Calculations on the lanthanum–yttrium complex (LaHf–YHf) in ferroelectric orthorhombic hafnia (charge -1, spin 1/2, about C1 symmetry, nucleus: O with 1 O at 2.12 Å, 3 Hf at 2.18 to 2.23 Å and 1 Y at 2.40 Å, 2.12 Å from the atom with the most spin) with PBEsol on HSE06 geometries (remark: this charge is never the stable one; the electron may be partly the host's own) yield an isotropic ¹⁷O hyperfine coupling a of -42.5 MHz, an axial ¹⁷O hyperfine coupling b (A∥ = a + 2b) of -51.7 MHz, a quadrupole coupling eQVzz/h of ¹⁷O of -4.74 MHz and a net spin on the atom (in its Voronoi cell) of 0.326 electrons. Calculations on the tungsten–yttrium complex (WHf–YHf) in ordered Hf0.5Zr0.5O2 (Pc, #7) (polar orthorhombic phase, Hf and Zr in alternate (001) planes, charge 0, spin 1/2, about C1 symmetry, nucleus: O with 1 W at 1.89 Å, 1 Zr at 2.21 Å and 1 Y at 2.35 Å, 1.89 Å from the atom with the most spin) with r²SCAN on HSE06 geometries (remark: in a test radical the isotropic part was over 25% off the all-electron value) yield an isotropic ¹⁷O hyperfine coupling a of -5.85 MHz and an axial ¹⁷O hyperfine coupling b (A∥ = a + 2b) of -10.8 MHz. Calculations on the magnesium–copper complex (Mg_Al–Cu_i) in α-aluminum oxide (R-3c, #167) (charge -1, spin 1/2, about C3 symmetry, nucleus: O with 3 Al at 1.79 to 1.85 Å and 1 Mg at 2.20 Å, 1.79 Å from the atom with the most spin, mean of 3 alike) with r²SCAN on HSE06 geometries (remark: this charge is never the stable one; in a test radical the isotropic part was over 25% off the all-electron value) yield an isotropic ¹⁷O hyperfine coupling a of -29.4 MHz and an axial ¹⁷O hyperfine coupling b (A∥ = a + 2b) of -2.40 MHz. Calculations on the hafnium–yttrium complex (HfZr–YZr) in baddeleyite (zirconium dioxide) (charge +1, spin 1, about C1 symmetry, nucleus: O with 2 Zr at 2.01 to 2.14 Å and 1 Y at 2.17 Å, 2.83 Å from the atom with the most spin) with hybrid DFT (HSE06) yield an isotropic ¹⁷O hyperfine coupling a of -3.58 MHz, an axial ¹⁷O hyperfine coupling b (A∥ = a + 2b) of -2.88 MHz, a quadrupole coupling eQVzz/h of ¹⁷O of -0.77 MHz, a field-gradient asymmetry η of 0.55, a net spin on the atom (in its Voronoi cell) of 0.036 electrons and a net s spin on the atom (in its PAW sphere) of 0.001 electrons.